Q: What does PET-OMat-S (machine-learned potential) give for tetragonal Mn5Ga2Pb intermetallic (I-4m2) (remark: not the ground state)?
A: The volume is 14.5 Å³/atom.

Q: What does HSE06 hybrid DFT give for hexagonal GaTi4C2Se (P-6m2)?
A: The volume is 13.3 Å³/atom.

Task: estimate the SevenNet-l3i5 (machine-learned potential) result for orthorhombic chromium silicide Cr5Si (Cmmm).
Answer: volume 11.7 Å³/atom

Task: estimate the r2SCAN meta-GGA result for PdIn (Pm-3m).
Answer: volume 17.4 Å³/atom

Task: estimate the OFR2 result for AlGa (R-3m) (-1.5% biaxial strain in the (0001) plane) (remark: doubtful: the k-mesh, or the interpolation on it, may be too coarse).
Answer: volume 16.1 Å³/atom

Task: estimate the r2SCAN+D3(BJ)-ATM result for triclinic C10H10Cl2CdN6O2 (P-1).
Answer: volume 10.7 Å³/atom

Q: What does r2SCAN meta-GGA give for monoclinic iron manganese oxide FeMnO3 (P2_1/m)?
A: The volume is 10.3 Å³/atom.

Task: estimate the DFT (PBEsol) result for orthorhombic gallium yttrium nitride GaY3N4 (Imm2).
Answer: volume 15.6 Å³/atom